| formula | symmetry | method | net spin moment [μB per atom] |
|---|---|---|---|
| LiAg₂VO₄ | #82 | r2SCAN+rVV10 | 0.0 |